First-principles data

Q: What does PBEsol give for monoclinic ordered W0.5Mo0.5GeSi (Cm) (biaxially strained by +2% in the (001) plane)?
A: The density of states within about 0.4 eV of the Fermi level is 0.213 states/eV per atom, the energy relative to the unstrained cell is 16.85 meV/atom and the mean in-plane stress, positive in tension is 9.200 GPa.

Task: estimate the PBE result for tetragonal Fe5Co6Pt2Cu (P4mm).
Answer: density of states within about 0.4 eV of the Fermi level 0.742 states/eV per atom, spin polarisation near the Fermi level -53.06 % and largest spin moment on one atom 2.711 μB

Q: What does PBEsol give for hexagonal TiCo6Ge6 (P6/mmm)?
A: The density of states within about 0.4 eV of the Fermi level is 0.792 states/eV per atom.

Q: What does r²SCAN give for B27-titanium monoboride?
A: The density of states within about 0.4 eV of the Fermi level is 0.488 states/eV per atom.

Task: estimate the r²SCAN+D3(BJ) result for trigonal BiGaSe2Te (P3m1) (P = 1.5 GPa).
Answer: density of states within about 0.4 eV of the Fermi level 0.173 states/eV per atom

Q: What does LDA give for trigonal ordered PtSe1.5Te0.5 (P-3m1) (+2% equibiaxial strain in (0001), other strain components zero)?
A: The density of states within about 0.4 eV of the Fermi level is 0.322 states/eV per atom.

Task: estimate the r²SCAN result for monoclinic Ru4PdNi3Si4 (Pm) (-0.5% uniaxial strain parallel to [010]).
Answer: density of states within about 0.4 eV of the Fermi level 0.671 states/eV per atom, energy relative to the unstrained cell 0.275 meV/atom and uniaxial stress, positive in tension -1.313 GPa

Task: estimate the WC result for ScMn2AlC (P4/mmm) (spins ferromagnetic).
Answer: density of states within about 0.4 eV of the Fermi level 0.731 states/eV per atom, spin polarisation near the Fermi level -12.99 % and largest spin moment on one atom 1.294 μB

Q: What does optB88-vdW give for monoclinic Nb5Ti3N8 (P2/m) (-1% uniaxial strain parallel to [010]) (remark: doubtful: the average over energy may be far from the value at the Fermi level itself, and can even change the other way)?
A: The density of states within about 0.4 eV of the Fermi level is 0.448 states/eV per atom.

Task: estimate the PBEsol result for Mn3PtN (R-3m) (at 16 GPa).
Answer: density of states within about 0.4 eV of the Fermi level 1.169 states/eV per atom and largest spin moment on one atom 1.098 μB

Task: estimate the PBEsol result for monoclinic vanadium(III) oxyfluoride (VOF) (P21/c) (+0.5% uniaxial strain parallel to [001]).
Answer: density of states within about 0.4 eV of the Fermi level 0.369 states/eV per atom, spin polarisation near the Fermi level 99.56 %, largest spin moment on one atom 1.907 μB, energy relative to the unstrained cell 0.180 meV/atom and uniaxial stress, positive in tension 1.265 GPa

Q: What does r²SCAN give for trigonal ordered Ta0.5Nb0.5MoC (P3m1) (P3m1 ordering, 40% unlike pairs)?
A: The density of states within about 0.4 eV of the Fermi level is 0.350 states/eV per atom.

Task: estimate the PBEsol result for trigonal TaSiC2 (P3m1) (biaxially strained by -2.4% in the (0001) plane).
Answer: density of states within about 0.4 eV of the Fermi level 0.308 states/eV per atom, energy relative to the unstrained cell 20.20 meV/atom and mean in-plane stress, positive in tension -11.29 GPa

Task: estimate the LDA result for HfTiN2 (Cm).
Answer: density of states within about 0.4 eV of the Fermi level 0.390 states/eV per atom

Q: What does PBEsol give for tetragonal RuCo2NiSi8 (P4/mmm) (P = 4 GPa)?
A: The density of states within about 0.4 eV of the Fermi level is 0.344 states/eV per atom.

Q: What does PBEsol give for trigonal Ag9Pd5 (P3m1) (cell parameters taken from Ag9In5) (remark: doubtful)?
A: The density of states within about 0.4 eV of the Fermi level is 0.685 states/eV per atom.